Compound & Space group & Case & Method & Remark & Result \\
\hline
AlCoY$_2$ & P4/mmm, tetragonal & - & r²SCAN & - & density of states within about 0.2 eV of the Fermi energy 0.454 states/eV per atom; average Fermi velocity 4.313 10⁵ m/s; DOS spin polarization near E$_F$ 5.51 %; maximum site-projected spin moment 1.563 μ_B \\
C$_3$Si$_2$W (010) surface & Imm2, orthorhombic & 4.8 Å film & HISS & - & density of states within about 0.2 eV of the Fermi energy 0.088 states/eV per atom \\
NiSiTa & R-3m, rhombohedral & - & MS-PBEl & - & density of states within about 0.2 eV of the Fermi energy 0.525 states/eV per atom \\
Al$_2$LaSc (110) surface & P4/mmm, tetragonal & 10.0 Å film & LDA & - & density of states within about 0.2 eV of the Fermi energy 0.731 states/eV per atom \\
Hf$_2$Ta$_3$ & C2/m, monoclinic & - & OFR2 & - & density of states within about 0.2 eV of the Fermi energy 1.199 states/eV per atom \\
InLa$_2$Zn & P4/mmm, tetragonal & - & HSE06 & - & density of states within about 0.2 eV of the Fermi energy 0.626 states/eV per atom; average Fermi velocity 3.575 10⁵ m/s \\
Ti$_2$W (010) surface & P2$_1$/m, monoclinic & 4.5 Å film & HSE06 & - & density of states within about 0.2 eV of the Fermi energy 1.042 states/eV per atom \\
CaGa$_3$Mg (100) surface & I-4m2, tetragonal & 8.5 Å film & r2SCAN-L & doubtful & density of states within about 0.2 eV of the Fermi energy 0.385 states/eV per atom \\
As$_2$MnNiSr (100) surface & I-4m2, tetragonal & 4.0 Å film & GGA-PBEsol & - & density of states within about 0.2 eV of the Fermi energy 0.225 states/eV per atom; DOS spin polarization near E$_F$ 75.66 %; maximum site-projected spin moment 3.194 μ_B \\
Ir$_2$Si$_2$Sr & - & slab model of the (100) surface, about 8 Å thick (on the ordered crystal's own axes), with Ru for the outermost Ir & HSE06 & - & density of states within about 0.2 eV of the Fermi energy 0.356 states/eV per atom \\
Nb2Ru3Al & P4/mmm & (110) surface, 6.6 Å film & MS0 & doubtful & density of states within about 0.2 eV of the Fermi energy 0.657 states/eV per atom \\
Ga$_5$Ti$_4$V (110) surface & P4/mmm, tetragonal & 7.7 Å film & LDA & - & density of states within about 0.2 eV of the Fermi energy 0.965 states/eV per atom \\
CoSn & P63/mmc & - & GGA-PBEsol & - & density of states within about 0.2 eV of the Fermi energy 1.004 states/eV per atom; average Fermi velocity 3.000 10⁵ m/s \\
HfSi$_2$Ta$_2$Zr & - & slab model of the (100) surface, about 8 Å thick, with Ti for the outermost Ta & r²SCAN & - & density of states within about 0.2 eV of the Fermi energy 0.946 states/eV per atom \\
orthorhombic tungsten phosphide & - & - & r²SCAN & - & density of states within about 0.2 eV of the Fermi energy 0.358 states/eV per atom \\
Ni2AgSn & - & (100) film, about 9 Å thick ({0001} on the underlying hexagonal axes), with Ge for the outermost Sn & r²SCAN & - & density of states within about 0.2 eV of the Fermi energy 0.626 states/eV per atom \\